DFT results

crystal, space group, system, theory, remark, result
CuSiO3, Pmma, "P_Si, doped with 12.5% phosphorus", MVS, not the ground state, net spin magnetisation per cell 7 Bohr magnetons; largest on-site spin moment 0.633 Bohr magnetons
TlHgInCl6, P312, "neutral H interstitial, 27-atom cell", HLE17, -, net spin magnetisation per cell 1 Bohr magnetons; largest on-site spin moment 0.467 Bohr magnetons
MnHfF6, Fm-3m, "neutral Hf-on-Mn antisite, 32-atom cell", hybrid DFT (HSE06), -, net spin magnetisation per cell 17 Bohr magnetons; largest on-site spin moment 4.664 Bohr magnetons
Ti2Mo2S7Te, P3m1, "In substituting for Ti (3-fold site), 1 in 8", HSE12s, -, net spin magnetisation per cell 1.875 Bohr magnetons; largest on-site spin moment 0.398 Bohr magnetons
FeAsO4, Pmn2_1, "Sn_Fe, site fraction 1/4", DFT (r2SCAN), not the ground state, net spin magnetisation per cell 14 Bohr magnetons; largest on-site spin moment 4.031 Bohr magnetons
Ba4GaTaO8, Cmmm, "Rb substituting for Ba (site 1 of 2), 25% Rb", DFT (PBEsol), -, net spin magnetisation per cell 1 Bohr magnetons; largest on-site spin moment 0.285 Bohr magnetons
TiGeO4, Cmmm, "H_i⁰, supercell size: 24 atoms", DFT-LDA, doubtful, net spin magnetisation per cell 0.000 Bohr magnetons; largest on-site spin moment 0.000 Bohr magnetons
Ta3NbO10, Cm, "N_O (site 8 of 8), doped with 10% nitrogen", PBEsol+SOC, -, net spin magnetisation per cell 1 Bohr magnetons; largest on-site spin moment 0.466 Bohr magnetons; maximum on-site orbital magnetic moment (absolute value) 0.003 Bohr magnetons
In2AlPAs2, P3m1, "Si_As (site 3 of 4), site fraction 1/16", TPSSh, "doubtful: a missing or small moment may come from starting with too little spin, or none", net spin magnetisation per cell 0.000 Bohr magnetons; largest on-site spin moment 0.000 Bohr magnetons
Mg2SeTe, R-3m, "Mg_i⁰, supercell size: 52 atoms", mBEEF, "doubtful: the moment doesn't fit the electron count, so bands are partly filled on this k-mesh", net spin magnetisation per cell 0.998 Bohr magnetons; largest on-site spin moment 0.028 Bohr magnetons
RhPtPd6, P4/mmm, "Co_Pd (next to 8 Pd, 2 Pt and 2 Rh), site fraction 1/24", DFT (PBEsol), doubtful, net spin magnetisation per cell 7.814 Bohr magnetons
wurtzite BN, -, "Pt_B, site fraction 1/24", DFT (r2SCAN), -, net spin magnetisation per cell 0.999 Bohr magnetons; largest on-site spin moment 0.451 Bohr magnetons
α-PbO2-type SnO2, -, "Lu_Sn, doped with 25% lutetium", TASK, -, net spin magnetisation per cell 1 Bohr magnetons; largest on-site spin moment 0.226 Bohr magnetons
GaAl5P6, R3, "Ni_Al (site 2 of 3), site fraction 1/20", DFT (PBEsol), "doubtful: the moment doesn't fit the electron count, so bands are partly filled on this k-mesh", net spin magnetisation per cell 2.5 Bohr magnetons; largest on-site spin moment 0.955 Bohr magnetons
CdFe2O4, I4_1/amd, "O_i⁰, supercell size: 28 atoms", PBEsol+SOC, -, net spin magnetisation per cell 0.096 Bohr magnetons; largest on-site spin moment 3.753 Bohr magnetons; maximum on-site orbital magnetic moment (absolute value) 0.035 Bohr magnetons
Ba2SrB2O6, C2/m, "neutral Ba vacancy, 33-atom cell", r²SCAN+D4, -, net spin magnetisation per cell 2 Bohr magnetons; largest on-site spin moment 0.174 Bohr magnetons
rhombohedral GeTe, -, "Co_Ge, site fraction 1/16", AM05, "doubtful: the moment doesn't fit the electron count, so bands are partly filled on this k-mesh", net spin magnetisation per cell 2.742 Bohr magnetons; largest on-site spin moment 1.984 Bohr magnetons
Mg3HgZn2S6, Cm, "Au_Mg (site 2 of 3), site fraction 1/9", PBEsol+U, -, net spin magnetisation per cell 0.998 Bohr magnetons; largest on-site spin moment 0.257 Bohr magnetons
CaPS3, -, "Ge_P in a sheet, site fraction 1/6", DFT (PBEsol), -, net spin magnetisation per cell 1 Bohr magnetons
Mg4Zn3O7, Imm2, "N substituting for O (site 4 of 7), 14.3% N", DFT (r2SCAN), "doubtful: the moment doesn't fit the electron count, so bands are partly filled on this k-mesh", net spin magnetisation per cell 0.852 Bohr magnetons; largest on-site spin moment 0.559 Bohr magnetons
MgSe, P4_2/mnm, "As_Se, site fraction 1/16", MS2, -, net spin magnetisation per cell 1 Bohr magnetons; largest on-site spin moment 0.326 Bohr magnetons
scheelite-type LiBiF4, -, "O_F, site fraction 1/16", r²SCAN+D4, -, net spin magnetisation per cell 1 Bohr magnetons; largest on-site spin moment 0.415 Bohr magnetons
Ba3Hf2MnO9, P-3m1, "Li_i⁰, supercell size: 30 atoms", DFT (r2SCAN), -, net spin magnetisation per cell 7 Bohr magnetons; largest on-site spin moment 3.407 Bohr magnetons
hexagonal La2O3, -, "Br_O (4-fold site), site fraction 1/27", DFT (r2SCAN), doubtful, net spin magnetisation per cell 0.500 Bohr magnetons; largest on-site spin moment 0.013 Bohr magnetons
AsOF, Pna2_1, "V_F⁰, supercell size: 24 atoms", r²SCAN+D3(BJ)-ATM, -, net spin magnetisation per cell 1 Bohr magnetons; largest on-site spin moment 0.201 Bohr magnetons
Ba2BiTaO6, R-3, "Cr_Bi, site fraction 1/4", DD-r²SCANH, -, net spin magnetisation per cell 3 Bohr magnetons; largest on-site spin moment 2.859 Bohr magnetons
ramsdellite TiO2, -, "P_Ti, site fraction 1/8", DFT (PBEsol), "doubtful: the moment doesn't fit the electron count, so bands are partly filled on this k-mesh", net spin magnetisation per cell 0.503 Bohr magnetons; largest on-site spin moment 0.257 Bohr magnetons
Ba8Sb4OH2, I4/mmm, "V_Ba⁰ (next to 4 H), supercell size: 30 atoms", optB86b-vdW, "doubtful: the moment doesn't fit the electron count, so bands are partly filled on this k-mesh", net spin magnetisation per cell 0.662 Bohr magnetons; largest on-site spin moment 0.044 Bohr magnetons
Li5HF4, R-3m, "Zn_Li (site 2 of 3), site fraction 1/20", DFT (r2SCAN), -, net spin magnetisation per cell 1 Bohr magnetons
NbMo3Se4Te4, P3m1, "Cr substituting for Mo (next to 6 Se), 1 in 9", vdW-DF-cx, "doubtful: a missing or small moment may come from starting with too little spin, or none", net spin magnetisation per cell 0.051 Bohr magnetons
Sr4N2BrI, R-3m, "V_Sr⁰ (site 1 of 2), supercell size: 32 atoms", BEEF-vdW, -, net spin magnetisation per cell 1.998 Bohr magnetons; largest on-site spin moment 0.400 Bohr magnetons
α-MoO3, Pnma, "Ge_O (site 1 of 3), doped with 4.17% germanium", rVV10, doubtful: the cell isn't fully relaxed, net spin magnetisation per cell 0.143 Bohr magnetons; largest on-site spin moment 0.027 Bohr magnetons